First-principles data

| Formula | Symmetry | Case | Functional | Result |
|---|---|---|---|---|
| SiPtO4 | I41md | - | DSH | calculated direct band gap 4.117 eV |
| SrLiAs | P4/nmm | - | DFT-PBEsol | softest optical mode frequency at q = 0 (negative if unstable) 90.73 cm-1 |
| Sc3AlO6 | R3 | - | DD-r²SCANH | calculated direct band gap 7.455 eV |
| LaF2Cl | R-3m | - | HSE06+D3 | volume per atom 19.0 Å^3/atom |
| Na2Hf2O5 | C2/m | +1.5% uniaxial strain along [100] | SOGGA | volume per atom 16.5 Å^3/atom |
| VCa2O3 | Immm | +1.6% [010] uniaxial strain | HISS | volume per atom 12.4 Å^3/atom |
| Nb4AlC2As | P-6m2 | - | MACE-MPA-0 (machine-learned potential) | elastic stiffness constant C44 105.8 GPa; Voigt-Reuss-Hill Poisson ratio ν_VRH 0.276; polycrystalline P-wave velocity 6.445 km/s; polycrystalline shear wave velocity 3.584 km/s; Debye temperature ΘD from the average sound velocity 484.8 K |
| ZrIrPtAu | Pmmm | - | DFT-HSE06 | Debye temperature ΘD from the average sound velocity 329.2 K |